Calculated properties

According to r²SCAN, In$_{2}$GdO$_{4}$ [P2$_{1}$/m] (remark: the magnetic order is undecided) has a maximum magnetic moment on an individual atom of 6.87 μ_B, a J$_{s}$ of 0.16 T, a magnitude of the spin polarization at the Fermi level of 2 % and a magnetic energy difference ΔE = E$_{other}$ − E$_{FM}$ (lowest-energy other order) of -2 meV per magnetic atom.

According to r²SCAN, Mn2HgCd [I4/mmm] has a maximum magnetic moment on an individual atom of 4.20 μ_B, a J$_{s}$ of 0.00 T, a magnitude of the spin polarization at the Fermi level of 0.00 % and a magnetic energy difference ΔE = E$_{other}$ − E$_{FM}$ (lowest-energy other order) of -24 meV per magnetic atom.

According to r²SCAN, YNbO3 [I4/mmm] has a maximum magnetic moment on an individual atom of 0.45 μ_B, a J$_{s}$ of 0.00 T, a magnitude of the spin polarization at the Fermi level of 100 % and a magnetic energy difference ΔE = E$_{other}$ − E$_{FM}$ (lowest-energy other order) of -23 meV per magnetic atom.

According to r²SCAN+rVV10, Sc$_{3}$Se$_{5}$ [Cmcm] has a maximum magnetic moment on an individual atom of 0.29 μ_B, a J$_{s}$ of 0.00 T and a magnetic energy difference ΔE = E$_{other}$ − E$_{FM}$ (lowest-energy other order) of -2 meV per magnetic atom.